First-principles data

## underdense amorphous InGaZnO$_4$ of density 5.24 g/cm³, nearest metal to an H on metal at interstitial H (charge -1)
r2SCAN ΔSCF results
remark: not checked against measurements; a learned potential made the glass; without the cell's charged background, about 0.2 eV higher per unit of positive charge; some sites include a lasting rearrangement of the glass; most sites probably have a lower form
mean In 3d core-level binding-energy shift over 10 In sites (relative to the In mean in the defect-free film): -0.25 eV
In 3d BE shift vs. the defect-free film's In mean (lowest of 10 In sites): -0.59 eV
shift in In 3d core-electron binding energy (ΔCEBE) from the In average of the film without defects, maximum of 10 indium sites: 0.42 eV
mean In 3d binding-energy shift of the 5 sites coordinated by 4 O and 1 H, referenced to the mean for In in the defect-free film: -0.23 eV
mean In 3d binding-energy shift of the 5 sites coordinated by 5 O and 1 H, referenced to the mean for In in the defect-free film: -0.27 eV